DFT results

Cl-covered Pt(111) at a coverage of 15.0 Cl atoms/nm², starting from the clean surface, reaction 1/2 Cl2(g) → Cl(surface), 0.80 nm² surface cell by rev-vdW-DF2//r2SCAN+rVV10 (remark: r2SCAN+rVV10 missed its lab check; a rebuilt layer, which a real surface needn't reach; r2SCAN+rVV10's magnetism here may be an artefact) => mean reaction energy (from zero up to this coverage) -1.00 eV, mean reaction energy (from 11.2 per nm² up to this coverage) -0.60 eV
first intermediate on the aqueous Si–N cleavage pathway for H3PO4-assisted water attack on the silicon nitride cluster Si(NH2)2(OH)-NHSiH3, 3 further explicit waters, etchant at 1 mol/L, associative path; at this point: adduct by ωB97M-V/SMD//B3LYP-D4 => Si-N Wiberg bond order (bond to the leaving group) 0.76, intrinsic atomic orbital charge on the central Si 1.76 e, intrinsic atomic orbital charge on the leaving N -1.18 e
a free-standing (111) film of 3 cation layers cut from polar orthorhombic (Pca21) Hf0.5Zr0.5O2, polar axis c, Hf and Zr in alternate planes, with 4 H2O taken up on each face and 1 × (H⁺ taken off on the positive face and H⁺ added on the negative face) per 45 Å² cell by one-shot HSE06 on r2SCAN+rVV10 orbitals and geometries (remark: not checked against measurements; some molecules are loosely bound and turn easily; sensitive to the arrangement of H; the k-mesh can miss a band edge) => ionisation energy (polarization's positive face) 7.00 eV, ionisation energy (polarization's negative face) 6.14 eV, electron affinity (polarization's positive face) 1.36 eV, electron affinity (polarization's negative face) 0.51 eV, calculated band gap (counting any surface states) 5.64 eV
Y substituting for Al at the (01-12) twin boundary in corundum Al2O3, in charge state 0, with 0.98 nm² of boundary area per solute atom by HSE (remark: not checked against measurements) => segregation energy from a substitutional site in bulk Al2O3 (negative if bound) (most stable site) -1.23 eV
reaction RhH(OAc)2(g) + e⁻ → Rh(OAc)2⁻(g) + H(g) by ωB97M-V//ωB97X-D3(BJ) (remark: not checked against measurements) => thermochemical threshold energy at 0 K 0.80 eV
monoclinic (P21/c) HfO2, clamped to the polar phase's (101) plane at -3% biaxial strain, in its own lowest orientation by HSE06 on r2SCAN+rVV10 geometries (remark: not checked against measurements; the monoclinic phase is strongly distorted) => energy relative to the polar Pca21 film -51.6 meV per formula unit
gas-phase reaction GaCl2(OMe) → GaCl(OMe) + Cl by PBE0-D3(BJ) (remark: not checked against measurements) => bond dissociation enthalpy at 298 K 403.3 kJ/mol, reaction entropy at 298 K and 1 bar 140 J/(mol K)
an isolated pair of neutral Na and Ba atoms, lowest electronic state found, spin-unrestricted by scalar-relativistic MP2 (remark: unlike r2SCAN's) => net number of unpaired spins (0.9 Å apart) 1
electron-impact cracking of ZnFBr gas to ZnF⁺ + Br + 2e⁻ by PBE0-D3(BJ)//ωB97X-D3(BJ) (remark: not checked against measurements) => thermochemical threshold energy at 0 K 13.31 eV
cyclo[C(CHCH2)CHCHCHCH] ring adsorbed on Si-terminated IrSi(011) (b < a < c setting) by rev-vdW-DF2 (remark: this method missed its lab check) => formation energy (against CH4(g) and H2(g)) 6.69 eV
neutral Li atom interacting with a neutral Cu atom in vacuum, lowest unrestricted SCF solution located by scalar-relativistic PBE0 (remark: unlike r2SCAN's) => net number of unpaired spins (0.35 Å apart) 0.00, net number of unpaired spins (0.4 Å apart) 0.00, net number of unpaired spins (0.45 Å apart) 0.00, net number of unpaired spins (0.5 Å apart) 0.00
reaction [CH3][N]1[Si]2[N]([CH3])[C]12[CH3]* → cyclo[C(CH3)(NCH3)N(CH3)Si]* on Ir(111) by RPBE//rev-vdW-DF2 (remark: not checked against measurements) => reaction energy (each species adsorbed separately) 1.34 eV
HCOOH on the α-cristobalite SiO2(101) facet with 4.9 Si–CH3 moieties per nm², undissociated, 0.61 molecules/nm² by ωB97M-V//r2SCAN+rVV10 (remark: not checked against measurements) => adsorption energy (negative if bound) -0.47 eV
amorphous In-Ga-Zn oxide (In:Ga:Zn = 4:1:1), O atom (bonded to 2 In and 1 Ga; 3.53 Å from the defect) at an O vacancy holding one H (charge +1; as H on metal; the missing O was bonded to 1 In and 2 Ga; nearest metals Ga at 1.8 Å, In at 2.3 Å, Ga at 2.7 Å, In at 3.6 Å and In at 3.6 Å) by r²SCAN (remark: such values missed their lab check; a learned potential made the glass) => quadrupole coupling C_Q of ¹⁷O 4.63 MHz, field-gradient asymmetry η 0.85
decomposition of adsorbed MoOBr3 to adsorbed MoOBr2 and adsorbed Br on the silicon-terminated (10-11) face of hexagonal MoSi2 by RPBE//rev-vdW-DF2 (remark: this method puts whole depositions too far uphill; the surface itself rearranges) => reaction energy (each species adsorbed separately) -0.88 eV
wurtzite AlN [P63mc], Pt on Al's site, charge -3, atom: N with 3 Al at 1.78 to 1.82 Å and 1 Pt at 2.10 Å, 2.1 Å from the defect by r2SCAN ΔSCF (remark: such values missed their lab check) => core-level N 1s binding-energy shift (relative to the perfect crystal) -2.41 eV, initial-state part of the N 1s shift (relative to the perfect crystal) -2.15 eV, final-state (screening) part of the N 1s shift (relative to the perfect crystal) -0.26 eV
N2H4 adsorbed on the Rh(111) surface with 1.3 preadsorbed acetylacetonate ligands per nm², 1.57 nm² cell, acac: acetylacetonate by r2SCAN+rVV10//rev-vdW-DF2 (remark: the same calculation in rev-vdW-DF2 missed its lab check on clean surfaces; the slab's lower magnetic state isn't used; the clean surface's cell may differ in width) => change in adsorption energy from the clean surface (positive if weaker) -0.26 eV
CHOH on Mo(110) with 5.3 preadsorbed Cl atoms per nm², surface cell area 1.12 nm² by RPBE//rev-vdW-DF2 (remark: the same calculation in rev-vdW-DF2 missed its lab check on clean surfaces) => formation energy (against CH4(g), H2O(g) and H2(g)) 2.18 eV
amorphous TiO2 surface with an OH density of 4.1 nm⁻², reaction MoO2Cl2 → MoO2Cl* + Cl*, 1.46 nm² supercell, gas pressure 10 Pa by transition-state theory on r2SCAN+rVV10 (remark: this method missed its lab check on sticking probabilities; one patch of a glass that a learned potential made; with estimated vibrations) => log10 of the prefactor of the reaction from the adsorbed state in s⁻¹ (250 °C) 13.5, log10 of the rate constant of the reaction from the adsorbed state in s⁻¹ (250 °C) 10.8
D022 NbPd3 [I4/mmm] by LAK (remark: not checked against measurements) => ballistic conductance per area (across the (001) plane) 0.441 ×10¹⁵ S/m², ballistic conductance per area (across the (100) plane) 0.599 ×10¹⁵ S/m², ballistic conductance per area (across the (110) plane) 0.645 ×10¹⁵ S/m², ballistic conductance per area (across the (101) plane) 0.570 ×10¹⁵ S/m², ballistic conductance per area (across the (111) plane) 0.623 ×10¹⁵ S/m², ballistic conductance per area (mean over all planes) 0.563 ×10¹⁵ S/m²
PtPb3Bi intermetallic [P42/mnm], after r2SCAN structural relaxation by HSE (remark: without dispersion, so weakly bound layers or chains may lie too far apart) => product ρλ of resistivity and mean free path (constant mean free path, along a) 29.6 ×10⁻¹⁶ Ω m², product ρλ of resistivity and mean free path (constant mean free path, along c) 14.8 ×10⁻¹⁶ Ω m², product ρλ of resistivity and mean free path (constant mean free path, from the conductivity's mean over directions) 22.2 ×10⁻¹⁶ Ω m²
Σ19 (532)[-111] symmetric tilt grain boundary in fcc Ag by r2SCAN + Landauer transport (remark: this method missed its lab check) => specific resistance 0.182 fΩ m², mean electron reflection probability 13.7 %, Landauer conductance per area 0.7553 ×10¹⁵ S/m²
elementary step Cu(CH3CH(CH3)NC(CH3)NC(CH3)CH3)(ads) → Cu(ads) + CH3CH(CH3)NC(CH3)NC(CH3)CH3(ads) on the Cu(111) surface by harmonic transition-state theory on optB88-vdW//rev-vdW-DF2 (remark: the same calculation in rev-vdW-DF2 missed its lab check on barriers) => log10 of the forward rate constant in s⁻¹ (200 °C) -1.4, log10 of the forward rate constant in s⁻¹ (300 °C) 0.6, log10 of the forward rate constant in s⁻¹ (400 °C) 2.1, log10 of the backward rate constant in s⁻¹ (300 °C, per site at unit coverages) 10.3
Ga-substituted wurtzite Al0.75Sc0.25N (16.7% cation-site substitution), (0001) thin film under +1% biaxial strain, one quasirandom Al28Sc12Ga8N48 supercell, monodomain state by LDA (remark: not checked against measurements) => elastic constant C11 311 GPa, elastic constant C12 145 GPa, elastic constant C13 130 GPa, elastic constant C33 222 GPa, elastic constant C44 102 GPa
Ir_2 on graphene, most stable structure located, not reacted with the substrate by r2SCAN+rVV10 (remark: this method missed its lab check) => binding energy per atom against isolated adatoms (positive if bound) 1.59 eV, energy to detach one atom as an isolated adatom 3.18 eV, energy per atom relative to the bulk metal 4.81 eV, binding energy per atom against free atoms (positive if bound) 2.77 eV
OH/H-terminated Ge(100)-(2×1) (one of each per dimer, all OH on the same side of the dimer row), band of the antisymmetric deformation of CH3 bonded to C (mixed with the scissor of CH2 bonded to C and N; 6 modes per cell) at the reacting site after the step O-H* + Hf(NEtMe)4 → O-Hf(NEtMe)3* + HNEtMe, cell area 1.3 nm² by GGA-PBEsol (remark: not checked against measurements; the product may have lower forms) => infrared intensity (per cell, field normal to the surface) 12 km/mol
sublimation 1/2 Cu2(C9H18N2)2(OtBu)2(s) → CuC13H27N2O(g) (C9H18N2 has SMILES CC(C)N1[C-]=[N+](C(C)C)CC1), molecular crystal, space group P21/c, Z = 2 in the primitive cell by rev-vdW-DF2 (remark: this method missed its lab check on differences between like compounds; this functional's sublimation energies depend on the pseudopotentials) => static sublimation energy (no vibrations) 138.1 kJ/mol, sublimation enthalpy at 298 K (estimated as the static energy minus 2RT) 133.1 kJ/mol
hexafluoroacetylacetone (enol) adsorbed on bare RuAl(110), coverage 1.00 per nm², intact by r2SCAN+rVV10 => net Bader charge on the adsorbate -1.40 e, work function change on adsorption 0.03 eV
sublimation 1/2 Ti2(OiPr)4Cl4(s) → TiC6Cl2H14O2(g), molecular crystal, space group P21/c, Z = 2 in the primitive cell by rev-vdW-DF2 (remark: this method missed its lab check on differences between like compounds; this functional's sublimation energies depend on the pseudopotentials) => static sublimation energy (no vibrations) 109.3 kJ/mol, sublimation enthalpy at 298 K 104.1 kJ/mol
In-substituted wurtzite GaN (33.3% cation-site substitution), (0001) layer under equibiaxial strain of 0%, one Ga32In16N48 special quasi-random cell, domain-wall-free polarity inversion through the h-BN-like layered structure by HSE06 on r2SCAN+rVV10 geometries => calculated band gap (at the transition state) 2.41 eV
dissociation of gaseous AuF into Au and F atoms by B2GP-PLYP-D3(BJ)//ωB97X-D3(BJ) (remark: not checked against measurements) => bond dissociation energy at 0 K 2.91 eV
C15 CaPd2 [Fd-3m], r2SCAN structure by r2SCAN + SOC + Boltzmann transport with a constant mean free path (remark: the same calculation in r2SCAN missed its lab check) => ordinary weak-field Hall coefficient at 295 K (negative if electron-like) -1.21 ×10⁻¹⁰ m³/C